Computed values

A neutral Zr-on-Mg antisite (next to 10 Mg and 2 Zr) in CaMg14Zr in P-6m2 (32-atom cell, from the pure elements) was studied in HSE06 (remark: doubtful: it includes the strain energy of another functional's geometry), where its E_f equals 0.55 eV.
Within r2SCAN, a neutral silver monovacancy (site 1 of 7) in Ag₁₄GaSn in Amm2, orthorhombic (32-atom cell, from the pure elements) is found to have an E_f of 0.94 eV.
A neutral ruthenium-on-scandium antisite defect in ScNbRuRh in F4̄3m, cubic (32-atom cell, from the pure elements) was studied in HSE06 (remark: doubtful: it includes the strain energy of another functional's geometry), where its E_f equals 1.49 eV.
Within PBEsol, a neutral titanium monovacancy in Ti₂Pd₂InSb in Fdd2, orthorhombic (24-atom cell, from the pure elements) (remark: doubtful) is found to have an E_f of 2.94 eV.
Within PBEsol, a neutral strontium monovacancy in FrSrF₃ in Pm3̄m, cubic (35-atom cell, from the pure elements) is found to have an E_f of 13.30 eV.
Within r2SCAN, a neutral oxygen monovacancy (next to 2 Fe and 2 Ti) in ferropseudobrookite (FeTi₂O₅) (48-atom cell, from the pure elements) (remark: doubtful) is found to have an E_f of 5.45 eV.
Within r²SCAN+D3(BJ)-ATM, a neutral Li interstitial in Ba2MgF6 in P-3m1 (27-atom cell, from the pure elements) is found to have an E_f of 1.96 eV.
Within PBEsol, a neutral antimony monovacancy in Ba₇BiSb₂O₂ in I4/mmm, tetragonal (24-atom cell, from the pure elements) is found to have an E_f of 3.76 eV.
A neutral Sc-on-Zn antisite (next to 8 Sc, 3 Si and 3 Zn) in Sc4Zn3Si in R-3m (32-atom cell, from the pure elements) was studied in PBEsol, where its E_f equals 1.32 eV.
A neutral selenium-on-molybdenum antisite defect (next to 6 S) in Mo₃SnS₅Se₃ in P3m1, trigonal (36-atom cell, from the pure elements) was studied in MACE-MPA-0+D3(BJ) (machine-learned potential), where its E_f equals 4.28 eV.
A neutral tantalum-on-molybdenum antisite defect (site 2 of 2) in TaWMo₂N₄ in C2, monoclinic (24-atom cell, from the pure elements) was studied in mBEEF (remark: doubtful: it includes the strain energy of another functional's geometry), where its E_f equals -1.87 eV.
Within PBEsol, a neutral copper monovacancy (10-fold site) in Ba₂Cu₃BiO₆ in P4/mmm, tetragonal (48-atom cell, from the pure elements) is found to have an E_f of 1.68 eV.